ZrTi6Sb6 (space group P6/mmm) / r2SCAN meta-GGA / states at Fermi level with spin-orbit coupling 0.40 per eV per atom
VRuPt3 (space group C2/m) / r2SCAN meta-GGA / states at Fermi level with spin-orbit coupling 0.82 per eV per atom / cohesive energy with spin-orbit coupling 5.55 eV/atom
Ti2NiSb (space group P21/m) / r2SCAN meta-GGA / states at Fermi level with spin-orbit coupling 0.84 per eV per atom
K3CeTa2O9 (space group P-3m1) / r2SCAN meta-GGA / states at Fermi level with spin-orbit coupling 0.35 per eV per atom
Ca2PtGe (space group P21/m) / r2SCAN meta-GGA / states at Fermi level with spin-orbit coupling 0.33 per eV per atom
Rh2IrPt (space group P4/mmm) / r2SCAN meta-GGA / states at Fermi level with spin-orbit coupling 1.06 per eV per atom / cohesive energy with spin-orbit coupling 5.57 eV/atom
LaSnSb2 (space group P4/nmm) / r2SCAN+rVV10 / states at Fermi level with spin-orbit coupling 0.52 per eV per atom
Pd15Zn4Bi (space group P4/mmm) / r2SCAN meta-GGA / states at Fermi level with spin-orbit coupling 0.84 per eV per atom
Ca2Pd4Sn3Bi (space group P-4m2) / r2SCAN meta-GGA / states at Fermi level with spin-orbit coupling 0.45 per eV per atom
LaRhIrAl5 (space group Imm2) / r2SCAN meta-GGA / states at Fermi level with spin-orbit coupling 0.41 per eV per atom / cohesive energy with spin-orbit coupling 5.03 eV/atom
FeSnOS (space group P4/nmm) / r2SCAN meta-GGA / states at Fermi level with spin-orbit coupling 0.24 per eV per atom
HfFeRh4Zn2 (space group P4/mmm) / r2SCAN meta-GGA / states at Fermi level with spin-orbit coupling 0.17 per eV per atom / cohesive energy with spin-orbit coupling 4.98 eV/atom
Ba3La3MgTe8 (space group R-3m) / r2SCAN+rVV10 / states at Fermi level with spin-orbit coupling 0.27 per eV per atom
ScPtIn5 (space group P4/mmm) / r2SCAN meta-GGA / states at Fermi level with spin-orbit coupling 0.40 per eV per atom
TaFeRhAl (space group F-43m) / r2SCAN meta-GGA / states at Fermi level with spin-orbit coupling 0.33 per eV per atom / cohesive energy with spin-orbit coupling 5.80 eV/atom
ZrW4Mo5 (space group P4/mmm) / r2SCAN meta-GGA / states at Fermi level with spin-orbit coupling 0.45 per eV per atom